DFT results

Compound & Symmetry & Case & Functional & Remark & Result & experimental value \\
\hline
cubic iron (Fe) & Fm-3m & (1 1 0) surface, t_film = 3.6 Å & EAM (force field) & - & surface energy σ 2.38 J/m² & Fe (phase not stated): mean surface energy = 2.1 J/m² (generally measured just below melting point) \\
cubic nickel (Ni) & Fm-3m & (1 1 1) surface, t_film = 4.1 Å & WC & doubtful: it includes the strain energy of another functional's geometry & surface energy σ 2.25 J/m² & Ni (Fm-3m): mean surface energy = 2.28 J/m² (crystal-vapor) \\
(0 1 0) monoclinic Ag2CdSn surface & P21/m & t_film = 4.8 Å & PBE & - & vacuum work function 4.16 eV & - \\
orthorhombic iron tetraboride (FeB4) & Pnnm & (0 1 0) surface, t_film = 10.5 Å & PBEsol & doubtful & vacuum work function 5.84 eV & - \\
monoclinic Ga2Al2N3P & Cm & neutral N vacancy defect (site 3 of 3), pure-element reservoirs, 32-atom supercell & PET-MAD-S 1.6 (machine-learned potential) & - & E_f 3.81 eV & - \\
Mg2ZnO3 & P-3m1 & (11-20) surface, 6.0 Å film & HSE06 & - & calculated smallest direct gap 2.835 eV & - \\
Co2Pd & I4/mmm & (110) surface, 3.7 Å film & MACE-MPA-0 (machine-learned potential) & - & surface energy σ 1.85 J/m² & - \\
(1 0 0) tetragonal KLaTi2O6 surface & I-42m & t_film = 8.2 Å & r2SCAN & - & electron affinity χ 3.65 eV & - \\
GeCrTe3 & - & sheet & PW91 & - & ionization potential 4.91 eV & - \\
hexagonal TaWTe4 & P-6m2 & Br incorporated on the Te sublattice (next to 3 W), 25% Br-doped, under -3% (0001) epitaxial strain & LDA+SOC & doubtful & electronic density of states near the Fermi level (within about 0.4 eV) 0.833 states/eV per atom & - \\
(1 1 0) orthorhombic ZrTiSi4 surface & F222 & t_film = 4.2 Å & r2SCAN & doubtful: it includes the strain energy of another functional's geometry & surface energy σ 1.79 J/m² & - \\
beta-lithium aluminide & Fd-3m & - & PBE & - & mean atomic volume 16.1 Å^3/atom & - \\
(1 1 0) tetragonal RuPt4 surface & I4/mmm & t_film = 3.9 Å & PET-MAD-S 1.6 (machine-learned potential) & - & surface energy σ 2.21 J/m² & - \\
tetragonal Na5NiSO2 & P4/mmm & - & vdW-DF-C09 & doubtful & electronic density of states near the Fermi level (within about 0.4 eV) 0.322 states/eV per atom; spin polarization near the Fermi level -98.69 % & - \\
LiNbO3-type manganese metastannate & - & Bi incorporated on the Sn sublattice, 1 out of 8 & r2SCAN & - & M_tot per cell 0.979 μB; maximum local spin moment 4.077 μB & - \\
tetragonal MgZnO2 & P-4m2 & In incorporated on the Zn sublattice, 1 out of 8 & PBE & doubtful & energy of substitution 1.10 eV & - \\
Ag3Sn & - & (100) surface slab, approximately 7 Å thick & LDA & doubtful & electronic density of states near the Fermi level (within about 0.2 eV) 0.306 states/eV per atom & - \\
Ru2PSb & Pmn21 & (100) surface, 9.4 Å film & PBEsol & doubtful: it includes the strain energy of another functional's geometry & surface energy σ 1.38 J/m² & - \\
Hf2TaNbN4 & P-6m2 & Sn substituting for Hf, 1 in 8 & PBEsol & - & electronic density of states near the Fermi level (within about 0.4 eV) 0.334 states/eV per atom & - \\
Cu4MnCdSn2S8 & Amm2 & - & PBE & - & mean atomic volume 21.3 Å^3/atom & - \\
WSiC2 & P3m1 & neutral Li interstitial, 32-atom cell, from the pure elements & PBEsol & - & E_f 0.77 eV & - \\
ZrS2 & P21/c & (010) surface, 9.5 Å film & PBEsol & - & surface energy σ 1.07 J/m² & - \\
tetragonal sodium tetrathiostannate (Na4SnS4) & P-421c & (0 0 1) surface, t_film = 13.9 Å & HSE06@PBE & - & ionization potential 6.66 eV & - \\
WMnAs & P4/nmm & (100) surface, 7.5 Å film & MACE-MPA-0 (machine-learned potential) & - & surface energy σ 1.29 J/m² & - \\
TiNbMo2 & Imm2 & (010) surface, 4.5 Å film & PBE & - & mean nearest-neighbour distance 2.580 Å; slab thickness between the outermost nuclei 2.268 Å; minimum nearest-neighbour distance 2.578 Å & - \\
Ti3CN2 & C2/m & - & PET-MAD-S 1.6 (machine-learned potential) & - & B_0 255 GPa & - \\
Cu2ZnSiSe4 & I-4 & Al substituting for Zn, 1 in 4 & PBEsol & - & calculated width of the largest electronic gap close to E_F 0.495 eV; calculated ε(lowest unoccupied) − ε(highest occupied) 0.000 eV & undoped Cu2ZnSiSe4 (wurtz-stannite, Pmn21): band gap = 2.2 eV (300 K, indirect) \\
rhombohedral Mg3ZnO4 & R-3m & - & HSE06+D3(BJ) & - & calculated width of the largest electronic gap close to E_F 4.857 eV; calculated ε(lowest unoccupied) − ε(highest occupied) 4.857 eV & - \\
PtNi2Cu2Al5 & P3m1 & (11-20) surface, 4.0 Å film & LDA & - & electronic density of states near the Fermi level (within about 0.2 eV) 0.616 states/eV per atom & - \\
6H-cadmium iodide & P3m1 & 2D sheet, number of layers: 3 & PBEsol+D3 & - & ionization potential 6.24 eV & - \\
rock-salt scandium nitride & Fm-3m & - & PBE & - & electronic density of states near the Fermi level (within about 0.2 eV) 0.020 states/eV per atom & - \\
triclinic Si5Ge7N16 & P1 & O incorporated on the N sublattice (site 10 of 16), 1 out of 16 & PBE & - & cell length a 5.882 Å; cell length b 8.158 Å; c lattice constant 8.153 Å; mean distance between the dopant and its 3 nearest neighbours 1.935 Å; relative variation of the volume per atom 1.728 % & - \\